Within r²SCAN, rhombohedral CsCu3Na2P2 in R-3m is found to have an in-plane (ab) hole effective mass of 0.35 m₀ and a hole eff. mass (c direction) of 1.7 m₀.
Within r²SCAN+rVV10, Sc4SnSbTe2 in P2/m is found to have an orbital-resolved DOS at EF for Te 5p (eV⁻¹ per Te atom) of 0.049.
Within r²SCAN+rVV10 shifted to the HSE06 gap, triclinic C15H15N3O3S in P-1 is found to have an optical absorption edge at 1 μm⁻¹ (direct transitions only) of 4.19 eV, a calculated energy difference ΔE (absorption onset minus band gap) of 0.04 eV, an optical absorption edge at 10 μm⁻¹ (direct transitions only) of 4.22 eV, a coefficient of direct absorption for 589 nm light of 0.00 per μm and a limiting efficiency of a 0.5-micrometre-thick solar cell based on the direct absorption spectrum of 0.0 %.
tetragonal CoGa2Mn in I4/mmm was studied in r²SCAN, where its principal EFG component Vzz at the Mn site equals 5.15 ×10²¹ V/m², its EFG asymmetry parameter η at the Mn site equals 0.00, its absolute value of the nuclear quadrupole coupling constant of manganese equals 41.1 MHz, its highest pure quadrupole resonance frequency of manganese equals 12.3 MHz, its principal EFG component Vzz at the Co site equals 7.68 ×10²¹ V/m² and its EFG asymmetry parameter η at the Co site equals 0.00.
Within r²SCAN, Ta4ZnGa in P4/mcc is found to have a formation energy from the elements of -0.17 eV atom⁻¹.
Ba3Rh2Au2 in C2/m was studied in r²SCAN, where its second-order elastic constant C11 equals 64.1 GPa, its second-order elastic constant C12 equals 27.9 GPa, its second-order elastic constant C13 equals 27.2 GPa, its second-order elastic constant C22 equals 83.1 GPa, its second-order elastic constant C23 equals 33.0 GPa and its second-order elastic constant C33 equals 58.5 GPa.
Within r²SCAN+U, tetragonal F6FeNa2 in I4/mmm is found to have an E(VB) − E(VB−1) in the spin channel of the valence-band maximum of 1.62 eV and a depth of the opposite-spin valence-band top below the VBM of 1.43 eV.
tetragonal calcium metatantalate (CaTa2O6) in P42/mnm was studied in r²SCAN, where its bulk modulus B0 equals 189 GPa.